{"compound": "Ir", "space_group": "Fm-3m", "system": "unsupported nanowire of diameter 1.23 nm with its axis along [100], made, 32-atom repeat unit", "method": "RPBE on rescaled r²SCAN geometries", "density of states at the Fermi level [states/(eV atom)]": 1.21}
{"compound": "NiSi2", "space_group": "Fm-3m", "system": "unsupported (111) film with a thickness of 0.62 nm, made, 6-atomic-layer slab, Si-terminated on both sides, unrelaxed spacing of 0.78 Å to the subsurface Ni layer", "method": "RPBE on rescaled r²SCAN geometries", "remark": "a slightly lower magnetic state may exist", "density of states at the Fermi level [states/(eV atom)]": 0.735}
{"compound": "Ni2Al3", "space_group": "P-3m1", "system": "randomly placed interstitial O atoms, 6.0 per 100 lattice sites, begun on the site that a DFT search chose", "method": "r²SCAN on PBEsol geometries", "remark": "the interstitials may not be on their most stable site; many interstitials left their starting site; not fully relaxed", "density of states at the Fermi level [states/(eV atom)]": 0.23}
{"compound": "W", "space_group": "Im-3m", "system": "unsupported nanowire of diameter 1.7 nm with its axis along [100], made, 45-atom repeat unit", "method": "DFT-r2SCAN", "density of states at the Fermi level [states/(eV atom)]": 0.699}
{"compound": "NbSi2", "space_group": "P6222", "system": "free-standing 0.48 nm diameter [2-1-10] nanowire, 6 atoms per repeat, as Nb2Si4", "method": "PBEsol + non-self-consistent spin-orbit coupling on rescaled r²SCAN geometries", "remark": "partly reconstructed from the ideal cut", "smearing-broadened DOS(E_F) for an in-gap Fermi level [states/(eV atom)]": 0.130}
{"compound": "Cu", "space_group": "Fm-3m", "system": "unsupported (110) film with a thickness of 0.76 nm, made, number of atomic layers N = 6", "method": "RPBE on rescaled r²SCAN geometries", "density of states at the Fermi level [states/(eV atom)]": 0.363}
{"compound": "AlPt", "space_group": "P2_13", "system": "unsupported nanowire of diameter 1.5 nm with its axis along [110], made, 84 atoms per unit cell, composition Al42Pt42", "method": "RPBE on rescaled r²SCAN geometries", "remark": "functionals differ widely on its moments", "density of states at the Fermi level [states/(eV atom)]": 0.345}
{"compound": "Mo", "space_group": "Im-3m", "system": "unsupported nanowire of diameter 0.75 nm with its axis along [100], made, 9-atom repeat unit", "method": "PBEsol + non-self-consistent spin-orbit coupling on rescaled r²SCAN geometries", "remark": "functionals differ widely on its moments", "density of states at the Fermi level [states/(eV atom)]": 1.47}
{"compound": "MoP", "space_group": "P-6m2", "system": "free-standing 1.21 nm diameter [2-1-10] nanowire, 26 atoms per repeat, as Mo13P13", "method": "PBEsol on rescaled r²SCAN geometries", "remark": "functionals differ widely on its moments", "density of states at the Fermi level [states/(eV atom)]": 0.953}
{"compound": "NiSi", "space_group": "Pnma", "system": "hydrogen atoms inserted at random interstitial positions, concentration of 6.2 per 100 host sites", "method": "r²SCAN on PBEsol geometries", "density of states at the Fermi level [states/(eV atom)]": 0.28}
{"compound": "AlCo", "space_group": "Pm-3m", "system": "unsupported nanowire of diameter 0.84 nm with its axis along [111], made, 24 atoms per unit cell, composition Al12Co12", "method": "RPBE on rescaled PBEsol geometries", "density of states at the Fermi level [states/(eV atom)]": 0.824}
{"compound": "AlRh", "space_group": "Pm-3m", "system": "carbon atoms inserted at random interstitial positions, concentration of 6.1 per 100 host sites", "method": "DFT-PBEsol", "remark": "a cell changed shape, which a film might not allow", "density of states at the Fermi level [states/(eV atom)]": 0.33}
{"compound": "AlNi", "space_group": "Pm-3m", "system": "Al lattice sites left vacant at random, 11.8 defects per 100 lattice sites, i.e. 24% of the Al sublattice", "method": "LDA on PBEsol geometries", "remark": "many defects may have changed form on relaxing; not fully relaxed", "density of states at the Fermi level [states/(eV atom)]": 0.53}
{"compound": "ScAl3", "space_group": "Pm-3m", "system": "unsupported nanowire of diameter 0.46 nm with its axis along [100], made, 4 atoms per unit cell, composition Al3Sc", "method": "RPBE on rescaled r²SCAN geometries", "density of states at the Fermi level [states/(eV atom)]": 1.22}
{"compound": "RuSi", "space_group": "Pm-3m", "system": "unsupported (100) film with a thickness of 0.44 nm, made, 3 atomic planes, top and bottom surfaces terminated by silicon", "method": "DFT-r2SCAN", "density of states at the Fermi level [states/(eV atom)]": 0.377}
{"compound": "NbAl3", "space_group": "I4/mmm", "system": "Al lattice sites left vacant at random, D0₂₂-type, defect concentration 8% on the aluminum sublattice, 6.2 per 100 sites overall", "method": "DFT-PBEsol", "density of states at the Fermi level [states/(eV atom)]": 0.49}
{"compound": "WC", "space_group": "P-6m2", "system": "randomly distributed B_C substitutional defects, 2.9 defects per 100 lattice sites, i.e. 6% of the C sublattice", "method": "DFT-PBEsol", "density of states at the Fermi level [states/(eV atom)]": 0.21}
{"compound": "AlMo3", "space_group": "Pm-3n", "system": "randomly distributed Al_Mo substitutional defects, 3.1 defects per 100 lattice sites, i.e. 4% of the Mo sublattice", "method": "r²SCAN on PBEsol geometries", "density of states at the Fermi level [states/(eV atom)]": 0.42}
{"compound": "TaC", "space_group": "Fm-3m", "system": "randomly distributed H_C substitutional defects, 12.0 defects per 100 lattice sites, i.e. 24% of the C sublattice", "method": "LDA on PBEsol geometries", "density of states at the Fermi level [states/(eV atom)]": 0.27}
{"compound": "Ta2N", "space_group": "P-3m1", "system": "randomly distributed Cu_Ta substitutional defects, 3.0 defects per 100 lattice sites, i.e. 5% of the Ta sublattice", "method": "DFT-PBEsol", "density of states at the Fermi level [states/(eV atom)]": 0.39}
{"compound": "a-Cu80P20", "system": "melt-quench model", "method": "LDA on PBEsol geometries", "remark": "a learned potential made the glass", "density of states at the Fermi level [states/(eV atom)]": 0.28}
{"compound": "MoSi2", "space_group": "I4/mmm", "system": "free-standing 0.77 nm diameter [001] nanowire, 27 atoms per repeat, as Mo9Si18", "method": "RPBE on rescaled r²SCAN geometries", "density of states at the Fermi level [states/(eV atom)]": 0.585}
{"compound": "amorphous TiC", "system": "melt-quenched", "method": "r²SCAN on PBEsol geometries", "remark": "some light atoms bonded to each other; not fully relaxed; a learned potential made the glass", "density of states at the Fermi level [states/(eV atom)]": 0.40, "energy above the Fm-3m crystal [eV/atom]": 0.525}
{"compound": "amorphous PtSi", "system": "melt-quenched", "method": "LDA on PBEsol geometries", "remark": "a learned potential made the glass", "density of states at the Fermi level [states/(eV atom)]": 0.30, "energy above the Pnma crystal [eV/atom]": 0.205}
{"compound": "NiAl3", "space_group": "Pnma", "system": "antisite mixing between the sublattices, long-range atomic order 0.00, ordered limit 1, random limit 0", "method": "r²SCAN on PBEsol geometries", "remark": "the lattice partly rebuilt itself on relaxing; a cell changed shape, which a film might not allow", "density of states at the Fermi level [states/(eV atom)]": 0.32, "excess energy per atom over the defect-free crystal [eV atom⁻¹]": 0.163}
{"compound": "a-Rh65Al35", "system": "melt-quench model", "method": "DFT-PBEsol", "remark": "a learned potential made the glass", "density of states at the Fermi level [states/(eV atom)]": 0.84}
{"compound": "FeSi2", "space_group": "P4/mmm", "system": "randomly distributed Fe_Si substitutional defects, 9% Si-site defects, equivalent to 6.2 in every 100 lattice sites, spins initialized ferromagnetically", "method": "LDA on PBEsol geometries", "density of states at the Fermi level [states/(eV atom)]": 0.45}
{"compound": "ZrN", "space_group": "Fm-3m", "system": "Zr lattice sites left vacant at random, 5.8 defects per 100 lattice sites, i.e. 12% of the Zr sublattice", "method": "DFT-PBEsol", "density of states at the Fermi level [states/(eV atom)]": 0.24}
{"compound": "Rh", "space_group": "Fm-3m", "system": "unsupported (111) film with a thickness of 1.32 nm, made, number of atomic layers N = 6", "method": "DFT-r2SCAN", "remark": "magnetic here, unlike the bulk, perhaps spuriously; functionals differ widely on its moments", "density of states at the Fermi level [states/(eV atom)]": 1.23}
{"compound": "AlRu", "space_group": "Pm-3m", "system": "unsupported (110) film with a thickness of 1.05 nm, made, 5 layers of atoms, upper face decorated with ordered oxygen adatoms at an areal density of 7.9 nm⁻²", "method": "DFT-r2SCAN", "remark": "magnetic here, unlike the bulk, perhaps spuriously; functionals differ widely on its moments", "DOS(E_F) normalised by the number of atoms in the conductor [states/(eV atom)]": 0.784}
{"compound": "TiSi2", "space_group": "Fddd", "system": "unsupported nanowire of diameter 0.44 nm with its axis along [010], made, bulk lattice parameters ordered a < b < c, periodic unit Ti3Si6 with 9 atoms", "method": "RPBE on rescaled r²SCAN geometries", "remark": "partly reconstructed from the ideal cut", "smearing-broadened DOS(E_F) for an in-gap Fermi level [states/(eV atom)]": 0.0011}
{"compound": "NbAs", "space_group": "I41md", "system": "free-standing 1.29 nm diameter [110] nanowire, 36 atoms per repeat, as Nb18As18", "method": "PBEsol + non-self-consistent spin-orbit coupling on rescaled r²SCAN geometries", "remark": "partly reconstructed from the ideal cut", "density of states at the Fermi level [states/(eV atom)]": 0.502}